Computed values

[r²SCAN+D3(BJ)] HfZrS₂Se₂ (#8): lowest zone-center optical phonon frequency (negative if imaginary) = 62.45 cm^-1
[PET-OMat-S (machine-learned potential)] CdGaAsSe (#160), with the lattice vectors of CdInAsSe: lowest zone-center optical phonon frequency (negative if imaginary) = 49.89 cm^-1